DFT results

Ag at the Σ3 (111)[1-10] symmetric tilt grain boundary in bcc Mo, substituting for Mo, 2.91 solute atoms per nm²; r²SCAN; nearest-neighbour Ag–Mo spacing (minimum) 2.86 angstrom; Q$_{Bader}$ of solute Ag -0.56 e; additional expansion perpendicular to the boundary plane vs. the clean boundary 0.04 angstrom